We ran HSE06 hybrid DFT on Hf substituting for Ta in TaB (Cmcm) (1 in 14) and found that its density of states within about 0.4 eV of the Fermi energy is 0.156 states/eV per atom.

When a neutral Rh monovacancy in cubic CuRh2O4 (28 atoms per supercell) is calculated with WC, the density of states within about 0.4 eV of the Fermi energy is 0.834 states/eV per atom, the spin polarization around the Fermi energy is -3.11 %, the total spin magnetic moment of the cell is 0.897 μ_B and the maximum local spin moment is 0.102 μ_B.

We ran OFR2 on a neutral Si monovacancy in YAuSi (P6_3/mmc, no. 194) (24 atoms per supercell) and found that its density of states within about 0.4 eV of the Fermi energy is 0.469 states/eV per atom.

When Ni substituting for Pt in PtPd3Al3Si (R3) (1 in 4) is calculated with HSE06 hybrid DFT, the density of states within about 0.4 eV of the Fermi energy is 0.181 states/eV per atom.

When Hf2Zr2TiN5 (I4mm, no. 107) is calculated with HSE06 hybrid DFT, the density of states within about 0.4 eV of the Fermi energy is 0.307 states/eV per atom.

When Hg replacing Al (3-fold site) in Ga2Al2N3P (R3m, no. 160) (substituted fraction x = 1/8) is calculated with HSE12s, the density of states within about 0.4 eV of the Fermi energy is 0.041 states/eV per atom.

We ran DFT (PBEsol) on Sr6Zn5Al (Cmmm, no. 65) and found that its density of states within about 0.4 eV of the Fermi energy is 0.670 states/eV per atom, its Voigt–Reuss–Hill shear modulus is 19.49 GPa, its Young's modulus E in the Hill approximation is 47.78 GPa, its Poisson's ratio (Voigt–Reuss–Hill average) is 0.226, its polycrystalline longitudinal sound velocity is 3.577 km/s and its polycrystalline transverse sound velocity is 2.129 km/s.

We ran DFT (PBEsol) on Tl2PdCuF6 (I4/mmm, no. 139) and found that its density of states within about 0.4 eV of the Fermi energy is 0.294 states/eV per atom.

We ran DFT-LDA on Cl replacing S (site 1 of 3) in PdNb2S6 (C2/m, no. 12) (5.56% Cl doping) and found that its density of states within about 0.4 eV of the Fermi energy is 0.196 states/eV per atom.

We ran r²SCAN+D4 on Fr2KAgF6 (Fm-3m, no. 225) and found that its density of states within about 0.4 eV of the Fermi energy is 0.555 states/eV per atom.

When a neutral As-on-Sc antisite defect in ScAsTe (P4/nmm, no. 129) (24 atoms per supercell) is calculated with DFT (PBEsol) (remark: doubtful), the density of states within about 0.4 eV of the Fermi energy is 0.302 states/eV per atom.

When a neutral Sr-on-La antisite in SrLaGe4 (I-4m2) (30-atom cell) is calculated with MS-PBEl, the density of states within about 0.4 eV of the Fermi energy is 0.332 states/eV per atom.